Calculated properties

rev-vdW-DF2 predicts that SiF2(ads) on O-precovered Mo(110) with an O areal density of 10.7 × 10^14 cm⁻² (surface cell area 1.12 nm²) (remark: the layer rearranges into a higher form than its reference, and a lower one may exist; the layer has a lower arrangement that the search missed) has a net adsorbate charge (Bader partitioning of the electron density) of -0.28 e, an adsorbate-induced work function change of 0.38 eV and a wavenumber of the stiffest harmonic adsorbate mode of 881 cm^-1.
r2SCAN+rVV10 gives SiI4 on Ru(0001)-(1×1)-H with H in fcc hollow sites (not dissociated, surface concentration 0.99E14 cm-2) (remark: at best metastable, as a reacted form is lower in r2SCAN+rVV10) a Bader net charge on the adsorbed molecule or its fragments of 0.03 e and a work function shift upon adsorption of -0.19 eV.
r2SCAN+rVV10 gives SiMeCl3 adsorbed on α-cristobalite SiO2(101) with 4.9 single silanols per nm² (coverage 0.61 per nm², intact) a Bader net charge on the adsorbed molecule or its fragments of 0.03 e and an adsorption-induced vacuum level shift of -0.05 eV.
rev-vdW-DF2 gives Ir(211) with adsorbed CH2CC(O)CHCCC a net adsorbate charge (Bader partitioning of the electron density) of -0.91 e, a Δφ on adsorption at 1.09 nm² per adsorbate of 0.25 eV and a wavenumber of the stiffest harmonic adsorbate mode of 3099 cm^-1.
rev-vdW-DF2 gives CHCCO adsorbed on Cu(111) a net adsorbate charge (Bader partitioning of the electron density) of -0.63 e, a Δφ on adsorption at 0.9 nm² per adsorbate of -0.24 eV and a wavenumber of the stiffest harmonic adsorbate mode of 2984 cm^-1.